Computed values

kochkarite (Bi₄PbTe₇) (pressurized to 4 GPa) was studied in rev-vdW-DF2, where its lattice parameter a equals 4.339 angstrom, its unit-cell parameter c equals 23.37 angstrom, its calculated density equals 8.437 g/cc, its average nearest-neighbor distance equals 3.084 angstrom and its average nearest-neighbor distance at the 6-coordinate Pb site equals 3.155 angstrom. As measured, Bi4PbTe7 (trigonal, P-3m1) at ambient pressure has a = 4.421 Å and a density of 7.91 g/cm³ (X-ray density).
Within r2SCAN meta-GGA, Sn₂MnPb₂O₈ (space group P2₁/m) is found to have a largest local spin magnetic moment μ_spin of 4.370 Bohr magnetons.
Within DFT (PBEsol), cubic boron nitride (remark: doubtful: it includes the strain energy of another functional's geometry) is found to have a relative energy vs. the P6̄m2 polymorph of -34.13 meV atom⁻¹.
TiPbO₂S (space group Amm2) (pressurized to 12 GPa) was studied in DFT (PBE), where its distance from Ti to its farthest first-shell neighbor equals 1.806 angstrom and its volume change equals -11.16 %.
Within DFT (PBE), a free-standing 2D crystal of PbO (lead(II) oxide) (under an in-plane biaxial strain of +0.75%) is found to have an E_vac − E_CBM of 2.07 eV.
Within BLYP, a free-standing 2D crystal of In₂SeS (remark: doubtful) is found to have a VBM depth below vacuum of 5.97 eV.
Within r2SCAN meta-GGA, AlGa₅N₆ (space group P3m1) (-2.4% biaxial strain parallel to (101̄0)) is found to have a cell volume per atom of 10.8 A^3/atom.
Within MACE-MPA-0 (machine-learned potential), PtS₂ (platinum disulfide) (space group P6₃/mmc) (remark: doubtful: it includes the strain energy of another functional's geometry) is found to have a formation energy per atom of 0.17 eV per atom. As measured, PtS2 (P-3m1) has a formation enthalpy of -108.8 kJ/mol.